Calculated properties

Crystal, Space group, Theory, Result
IrSc₂, #227, DFT (r2SCAN), Im ε_inter at ħω = 3 eV 14; Im ε_inter at ħω = 5 eV 8.7
NbVP, P-62m, DFT (r2SCAN), Im ε_inter at ħω = 0.5 eV 89; Im ε_inter at ħω = 0.75 eV 61; Im ε_inter at ħω = 1 eV 42; Im ε_inter at ħω = 1.25 eV 35; Im ε_inter at ħω = 1.5 eV 44; Im ε_inter at ħω = 2 eV 34